Calculations on the aqueous [Ni(C7H3NO4)(H2O)3] complex (octahedral, triplet, ligand bound by 2 carboxyl O and 1 ring N; ligand, in any protonation state: dipicolinate) with B3LYP-D4/C-PCM with no outer waters yield a bond length from Ni to the ligand's ring N of 1.974 Å, a bond length from Ni to the ligand's carboxyl O of 2.118 Å, a shortest bond length from Ni to water of 2.084 Å and a longest bond length from Ni to water of 2.124 Å.
With B3LYP-D4/C-PCM with no outer waters, we obtain for aqueous [Ni(CH2N5)(OH)(H2O)4] (octahedral, triplet, ligand bound by 1 ring N; ligand, in any protonation state: 5-aminotetrazolate) a bond length from Ni to the ligand's ring N of 2.048 Å, a bond length from Ni to hydroxide of 1.973 Å, a shortest bond length from Ni to water of 2.153 Å and a longest bond length from Ni to water of 2.162 Å.
With B3LYP-D4/C-PCM with no outer waters, we obtain for aqueous [Ni(C10H8N2)(H2O)4]²⁺ (octahedral, triplet, ligand bound by 2 ring N; ligand, in any protonation state: 2,2′-bipyridine) a bond length from Ni to the ligand's ring N of 2.054 Å, a shortest bond length from Ni to water of 2.114 Å and a longest bond length from Ni to water of 2.121 Å.
Calculations on [Ni(C3H4N2)2(H2O)4]²⁺ in aqueous solution (octahedral, triplet, ligand bound by 2 ring N, protonated at ring N ×2; ligand, in any protonation state: imidazole) with B3LYP-D4/C-PCM with no outer waters yield a bond length from Ni to the ligand's ring N of 2.046 Å, a shortest bond length from Ni to water of 2.130 Å and a longest bond length from Ni to water of 2.142 Å.